DFT results

- NbCuB (space group P-62m): MS1 (remark: doubtful: it includes the strain energy of another functional's geometry) heat of formation -0.22 eV/atom
- Sr4Mg4SiGe3 (space group Pm): r2SCAN volume 25.7 Å3/atom